First-principles data

With r2SCAN+rVV10, we obtain for K2YbCuCl6 (Fm-3m) a colour parameter L* of 33, a colour parameter a* of -1, a CIE b* of -3 and a C*_ab of 3.
Calculations on Zr₄SbN₂S (P6̄m2) with r²SCAN yield a colour parameter L* of 80, a colour parameter a* of 2, a CIE b* of 5 and a C*_ab of 6.
With r²SCAN, we obtain for HfCuGa (P6₃mc) a colour parameter L* of 74, a colour parameter a* of 3, a CIE b* of 5 and a C*_ab of 6.
With r²SCAN, we obtain for LaNi₅Ge₃ (Cmcm) a colour parameter L* of 78, a colour parameter a* of 0.00, a CIE b* of 8 and a C*_ab of 8.
Calculations on Zr₃RuB₇ (Cmcm) with r²SCAN yield a colour parameter L* of 75, a colour parameter a* of 1, a CIE b* of 2 and a C*_ab of 2.
Calculations on CaPdAg₂ (Cmcm) with r²SCAN yield a colour parameter L* of 78, a colour parameter a* of 3, a CIE b* of 10 and a C*_ab of 10.
With r²SCAN, we obtain for Ca4Ag2Zn (R-3m) a colour parameter L* of 84, a colour parameter a* of 6, a CIE b* of 19 and a C*_ab of 20.
With r2SCAN+rVV10, we obtain for Ho₂Te₅ (Cmcm) a colour parameter L* of 67, a colour parameter a* of 22, a CIE b* of 7 and a C*_ab of 23.
With r²SCAN, we obtain for Ca₂Au₂Ga (Immm) a colour parameter L* of 88, a colour parameter a* of -3, a CIE b* of 6 and a C*_ab of 7.
Calculations on ScNi₃Cu₂ (P6/mmm) with r²SCAN yield a colour parameter L* of 81, a colour parameter a* of 3, a CIE b* of 9 and a C*_ab of 9.
Calculations on Cu6AuAl2 (P-1) with r²SCAN yield a colour parameter L* of 81, a colour parameter a* of 18, a CIE b* of 9 and a C*_ab of 20.
With r²SCAN, we obtain for Pd₂ZnAl₂ (P4/mbm) a colour parameter L* of 83, a colour parameter a* of -3, a CIE b* of 0.00 and a C*_ab of 3.
Calculations on Hf₂CuC (Cmcm) with r²SCAN yield a colour parameter L* of 74, a colour parameter a* of 0.00, a CIE b* of 7 and a C*_ab of 7.
Calculations on Sc₄NiPt₂ (R3̄m) with r²SCAN yield a colour parameter L* of 69, a colour parameter a* of 11, a CIE b* of 8 and a C*_ab of 14.
Calculations on RhIrIn₂ (Fm3̄m) with r²SCAN yield a colour parameter L* of 75, a colour parameter a* of 0.00, a CIE b* of 5 and a C*_ab of 5.
Calculations on MgRhAu (Cm) with r²SCAN yield a colour parameter L* of 78, a colour parameter a* of 1, a CIE b* of 1 and a C*_ab of 2.
With r²SCAN, we obtain for Y₃PdPt₂Sn₃ (P6̄2m) a colour parameter L* of 76, a colour parameter a* of 7, a CIE b* of 7 and a C*_ab of 10.
Calculations on TiPtAuZn (F4̄3m) with r²SCAN yield a colour parameter L* of 74, a colour parameter a* of -7, a CIE b* of 9 and a C*_ab of 12.
Calculations on TiNb₂Rh₉ (P4/mmm) with r²SCAN yield a colour parameter L* of 84, a colour parameter a* of 3, a CIE b* of -4 and a C*_ab of 5.
With r²SCAN, we obtain for Ag₃Sn (I4/mmm) a colour parameter L* of 84, a colour parameter a* of -1, a CIE b* of -3 and a C*_ab of 3.
With r²SCAN, we obtain for NbWMoCr (F4̄3m) a colour parameter L* of 80, a colour parameter a* of 0.00, a CIE b* of -3 and a C*_ab of 3.
With r²SCAN, we obtain for LaIr (Cmcm) a colour parameter L* of 83, a colour parameter a* of -1, a CIE b* of 2 and a C*_ab of 2.
Calculations on Bi₅S₇ (C2/m) with r2SCAN+rVV10 yield a colour parameter L* of 71, a colour parameter a* of -1, a CIE b* of -7 and a C*_ab of 7.
With r²SCAN, we obtain for BaMg₄Zn₉ (I4/mcm) a colour parameter L* of 86, a colour parameter a* of 0.00, a CIE b* of -3 and a C*_ab of 3.